Computed values

Crystal  Case  Functional  dav(Zr–O_phosphoryl) [Å]  ⟨r(Zr–OOH)⟩ [Å]  Mean Zr–O(aqua) distance [Å]  Number of solute–outer water hydrogen bonds with the solute as donor  Number of solute–outer water hydrogen bonds with the solute as acceptor
aqueous species Zr(HPO4)2(OH)(H2O)2⁻  pentagonal bipyramidal, singlet, ligand bound by 4 phosphoryl O, protonated at phosphoryl O ×2; ligand, in any protonation state: phosphate  B3LYP-D4/C-PCM with 12 explicit outer waters  2.204  1.996  2.248  7  10